First-principles data

N-for-O substitution at the (100)-plane 180° ferroelectric domain wall in o-phase (Pca2_1) HfO₂, tetragonal mode in phase across the wall, in-register polar layers, -1 charge state, defect position (0.25, 0.75, 0.25) in nonpolar parent cell units, O site of coordination number 3, one defect every 51 Å² of wall / LDA on r2SCAN+rVV10 geometries (remark: not checked against measurements; the fixed cell favours places midway through a step; uncorrected for its images' field, which can attract the wall) / defect–domain-wall binding energy (positive = attractive) 0.081 eV
an interstitial O at the 180° domain wall on (010) in polar orthorhombic (Pca21) HfO2, with the tetragonal pattern reversed and the polar layers in register, which is locally Pbca, charge -2, defect at (0, 0, 0.5) of the non-polar parent's cell, one defect per 53 Å² of wall / HSE06 on r2SCAN+rVV10 geometries (remark: not checked against measurements; the defect partly reverses its neighbours; the defect changes its form as the wall passes; a layer can be half reversed, so the wall's places are only nominal; the extra O can hold its layer partly reversed; uncorrected for its images' field, which can attract the wall) / defect–domain-wall binding energy (positive = attractive) 0.014 eV